First-principles data

- Ba$_{2}$ZrTiO$_{6}$ (Fm$\bar{3}$m, cubic): GGA-PBE (remark: doubtful: the cell and its end members may not have kept one structure) E$_{mix}$ (ref. BaZrO$_{3}$ and BaTiO$_{3}$, both Pm$\bar{3}$m) -2.000 meV/atom